First-principles data

r2SCAN meta-GGA gives β-strontium orthosilicate (at 600 kelvin) a phonon thermal conductivity (κ_ph) of 1.2 W/m·K, a lattice thermal conductivity κ_l in the absence of isotopic disorder of 1.2 W/m·K, a phonon thermal conductivity κ_ph in grains of size 100 nm of 1.1 W/m·K, a lattice thermal diffusivity α_L of 0.45 mm²/s, a constant-volume heat capacity of 2.69 MJ/(m³ K) and a heat-capacity-weighted anharmonic phonon linewidth as a percentage of frequency of 7.1.